{"compound": "iron", "space_group": "Fd-3m", "method": "r2SCAN", "mean atoms-in-molecules (AIM) basin volume for Fe [Å^3]": 12.3}
{"compound": "LaNi₈P₅", "space_group": "Pmmn", "method": "r2SCAN", "mean atoms-in-molecules (AIM) basin volume for La [Å^3]": 19.8, "mean atoms-in-molecules (AIM) basin volume for Ni [Å^3]": 10.5, "mean atoms-in-molecules (AIM) basin volume for P [Å^3]": 14.5}
{"compound": "HgPdIr₂O₆", "space_group": "Cmmm", "method": "r2SCAN", "mean atoms-in-molecules (AIM) basin volume for Hg [Å^3]": 17.7, "mean atoms-in-molecules (AIM) basin volume for Pd [Å^3]": 15.9, "mean atoms-in-molecules (AIM) basin volume for Ir [Å^3]": 12.2, "mean atoms-in-molecules (AIM) basin volume for O [Å^3]": 10.1}
{"compound": "Li₃Ca₂PaS₆", "space_group": "C2/m", "method": "r2SCAN", "mean atoms-in-molecules (AIM) basin volume for Li [Å^3]": 4.0, "mean atoms-in-molecules (AIM) basin volume for Ca [Å^3]": 13.0, "mean atoms-in-molecules (AIM) basin volume for Pa [Å^3]": 18.3, "mean atoms-in-molecules (AIM) basin volume for S [Å^3]": 32.4}
{"compound": "Gd₃Al₂", "space_group": "P4₂/mnm", "method": "r2SCAN", "mean atoms-in-molecules (AIM) basin volume for Gd [Å^3]": 24.6, "mean atoms-in-molecules (AIM) basin volume for Al [Å^3]": 29.5}
{"compound": "Ag₂Au₅", "space_group": "C2/c", "method": "r2SCAN", "mean atoms-in-molecules (AIM) basin volume for Ag [Å^3]": 15.5, "mean atoms-in-molecules (AIM) basin volume for Au [Å^3]": 18.3}
{"compound": "Nd₅Bi₃", "space_group": "P6₃/mcm", "method": "r2SCAN+rVV10", "mean atoms-in-molecules (AIM) basin volume for Nd [Å^3]": 26.4, "mean atoms-in-molecules (AIM) basin volume for Bi [Å^3]": 40.2}
{"compound": "Ag₆Zn₃In", "space_group": "P2₁/m", "method": "r2SCAN", "mean atoms-in-molecules (AIM) basin volume for Ag [Å^3]": 18.0, "mean atoms-in-molecules (AIM) basin volume for Zn [Å^3]": 13.4, "mean atoms-in-molecules (AIM) basin volume for In [Å^3]": 19.0}
{"compound": "Hf₂TaAu", "space_group": "P4/mmm", "method": "r2SCAN", "mean atoms-in-molecules (AIM) basin volume for Hf [Å^3]": 15.8, "mean atoms-in-molecules (AIM) basin volume for Ta [Å^3]": 22.4, "mean atoms-in-molecules (AIM) basin volume for Au [Å^3]": 24.6}
{"compound": "HgIn₂SnBr₄", "space_group": "C2/m", "method": "r2SCAN+rVV10", "mean atoms-in-molecules (AIM) basin volume for Hg [Å^3]": 33.7, "mean atoms-in-molecules (AIM) basin volume for In [Å^3]": 26.7, "mean atoms-in-molecules (AIM) basin volume for Sn [Å^3]": 23.1, "mean atoms-in-molecules (AIM) basin volume for Br [Å^3]": 34.8}
{"compound": "PdAu₆Zn₈", "space_group": "R-3", "method": "r2SCAN", "mean atoms-in-molecules (AIM) basin volume for Pd [Å^3]": 18.1, "mean atoms-in-molecules (AIM) basin volume for Au [Å^3]": 22.2, "mean atoms-in-molecules (AIM) basin volume for Zn [Å^3]": 13.6}
{"compound": "stillwellite-type calcium borophosphate", "method": "r2SCAN", "mean atoms-in-molecules (AIM) basin volume for Ca [Å^3]": 12.0, "mean atoms-in-molecules (AIM) basin volume for B [Å^3]": 1.1, "mean atoms-in-molecules (AIM) basin volume for P [Å^3]": 2.8, "mean atoms-in-molecules (AIM) basin volume for O [Å^3]": 13.8}
{"compound": "SrAs₂S₄", "space_group": "Cc", "method": "r2SCAN+rVV10", "mean atoms-in-molecules (AIM) basin volume for Sr [Å^3]": 20.2, "mean atoms-in-molecules (AIM) basin volume for As [Å^3]": 19.8, "mean atoms-in-molecules (AIM) basin volume for S [Å^3]": 29.6}
{"compound": "CsMo₃S₃", "space_group": "P6₃/m", "method": "r2SCAN", "mean atoms-in-molecules (AIM) basin volume for Cs [Å^3]": 37.8, "mean atoms-in-molecules (AIM) basin volume for Mo [Å^3]": 14.3, "mean atoms-in-molecules (AIM) basin volume for S [Å^3]": 29.8}
{"compound": "Ba₃Sr₂Ca₄", "space_group": "C2/m", "method": "r2SCAN", "mean atoms-in-molecules (AIM) basin volume for Ba [Å^3]": 49.9, "mean atoms-in-molecules (AIM) basin volume for Sr [Å^3]": 51.6, "mean atoms-in-molecules (AIM) basin volume for Ca [Å^3]": 57.4}
{"compound": "SrPd₂P₂", "space_group": "I4/mmm", "method": "r2SCAN", "mean atoms-in-molecules (AIM) basin volume for Sr [Å^3]": 16.6, "mean atoms-in-molecules (AIM) basin volume for Pd [Å^3]": 17.8, "mean atoms-in-molecules (AIM) basin volume for P [Å^3]": 17.9}
{"compound": "Y₃Pt₄Ga₄", "space_group": "Immm", "method": "r2SCAN", "mean atoms-in-molecules (AIM) basin volume for Y [Å^3]": 14.8, "mean atoms-in-molecules (AIM) basin volume for Pt [Å^3]": 26.1, "mean atoms-in-molecules (AIM) basin volume for Ga [Å^3]": 14.8}
{"compound": "SrMg₂Au₂Zn₂", "space_group": "R-3m", "method": "r2SCAN", "mean atoms-in-molecules (AIM) basin volume for Sr [Å^3]": 20.8, "mean atoms-in-molecules (AIM) basin volume for Mg [Å^3]": 6.8, "mean atoms-in-molecules (AIM) basin volume for Au [Å^3]": 37.0, "mean atoms-in-molecules (AIM) basin volume for Zn [Å^3]": 21.3}
{"compound": "FeRh₂B", "space_group": "Pnma", "method": "r2SCAN", "mean atoms-in-molecules (AIM) basin volume for Fe [Å^3]": 9.9, "mean atoms-in-molecules (AIM) basin volume for Rh [Å^3]": 15.2, "mean atoms-in-molecules (AIM) basin volume for B [Å^3]": 7.2}
{"compound": "Ba₈Nb₇O₂₄", "space_group": "P3m1", "method": "r2SCAN", "mean atoms-in-molecules (AIM) basin volume for Ba [Å^3]": 22.1, "mean atoms-in-molecules (AIM) basin volume for Nb [Å^3]": 9.5, "mean atoms-in-molecules (AIM) basin volume for O [Å^3]": 13.4}
{"compound": "La₄AuSe₃", "space_group": "P2/c", "method": "r2SCAN+rVV10", "mean atoms-in-molecules (AIM) basin volume for La [Å^3]": 23.4, "mean atoms-in-molecules (AIM) basin volume for Au [Å^3]": 37.1, "mean atoms-in-molecules (AIM) basin volume for Se [Å^3]": 32.9}
{"compound": "La2AuGa12", "space_group": "P4/nbm", "method": "r2SCAN", "mean atoms-in-molecules (AIM) basin volume for La [Å^3]": 23.3, "mean atoms-in-molecules (AIM) basin volume for Au [Å^3]": 23.0, "mean atoms-in-molecules (AIM) basin volume for Ga [Å^3]": 19.4}
{"compound": "Cr₂NiRh₆", "space_group": "C2/m", "method": "r2SCAN", "mean atoms-in-molecules (AIM) basin volume for Cr [Å^3]": 9.7, "mean atoms-in-molecules (AIM) basin volume for Ni [Å^3]": 11.3, "mean atoms-in-molecules (AIM) basin volume for Rh [Å^3]": 14.9}
{"compound": "Pd₄Cu₅Ge", "space_group": "P-1", "method": "r2SCAN", "mean atoms-in-molecules (AIM) basin volume for Pd [Å^3]": 15.6, "mean atoms-in-molecules (AIM) basin volume for Cu [Å^3]": 11.3, "mean atoms-in-molecules (AIM) basin volume for Ge [Å^3]": 13.0}
{"compound": "K2BiF5", "space_group": "Pnma", "method": "r2SCAN", "mean atoms-in-molecules (AIM) basin volume for K [Å^3]": 19.3, "mean atoms-in-molecules (AIM) basin volume for Bi [Å^3]": 17.8, "mean atoms-in-molecules (AIM) basin volume for F [Å^3]": 16.5}
{"compound": "RbMg₂In₂Cl₇", "space_group": "C2/m", "method": "r2SCAN+rVV10", "mean atoms-in-molecules (AIM) basin volume for Rb [Å^3]": 26.3, "mean atoms-in-molecules (AIM) basin volume for Mg [Å^3]": 5.4, "mean atoms-in-molecules (AIM) basin volume for In [Å^3]": 32.6, "mean atoms-in-molecules (AIM) basin volume for Cl [Å^3]": 30.2}
{"compound": "Ac₂IrHg", "space_group": "R-3m", "method": "r2SCAN", "mean atoms-in-molecules (AIM) basin volume for Ac [Å^3]": 28.4, "mean atoms-in-molecules (AIM) basin volume for Ir [Å^3]": 34.6, "mean atoms-in-molecules (AIM) basin volume for Hg [Å^3]": 41.3}
{"compound": "DyPS₄", "space_group": "I4₁/acd", "method": "r2SCAN", "mean atoms-in-molecules (AIM) basin volume for Dy [Å^3]": 16.1, "mean atoms-in-molecules (AIM) basin volume for P [Å^3]": 9.8, "mean atoms-in-molecules (AIM) basin volume for S [Å^3]": 27.7}
{"compound": "LiPtBi2", "space_group": "P-3m1", "method": "r2SCAN", "mean atoms-in-molecules (AIM) basin volume for Li [Å^3]": 3.7, "mean atoms-in-molecules (AIM) basin volume for Pt [Å^3]": 25.6, "mean atoms-in-molecules (AIM) basin volume for Bi [Å^3]": 31.9}
{"compound": "Pt4Cu4Au5", "space_group": "I4/m", "method": "r2SCAN", "mean atoms-in-molecules (AIM) basin volume for Pt [Å^3]": 16.9, "mean atoms-in-molecules (AIM) basin volume for Cu [Å^3]": 10.8, "mean atoms-in-molecules (AIM) basin volume for Au [Å^3]": 17.0}
{"compound": "SrScPt", "space_group": "P4/nmm", "method": "r2SCAN", "mean atoms-in-molecules (AIM) basin volume for Sr [Å^3]": 23.4, "mean atoms-in-molecules (AIM) basin volume for Sc [Å^3]": 12.4, "mean atoms-in-molecules (AIM) basin volume for Pt [Å^3]": 45.6}
{"compound": "BaPtAl9", "space_group": "P63/mmc", "method": "r2SCAN", "mean atoms-in-molecules (AIM) basin volume for Ba [Å^3]": 26.1, "mean atoms-in-molecules (AIM) basin volume for Pt [Å^3]": 38.5, "mean atoms-in-molecules (AIM) basin volume for Al [Å^3]": 16.3}